According to r2SCAN+rVV10, antipolar orthorhombic Pbca Hf₀.₅Zr₀.₅O₂ with a strontium cation fraction of 3.12% and a compensating oxygen-vacancy concentration of 1.56% of O sites (+1% biaxial strain relative to the polar phase's (001) plane, lowest-energy orientation for this phase, one Zr₁₆Hf₁₅SrO₆₃ SQS cell) has an average Bader charge per Sr atom of 1.60 e, an average Bader charge per Hf atom of 2.73 e, an average Bader charge per Zr atom of 2.69 e and an average Bader charge per O atom of -1.36 e.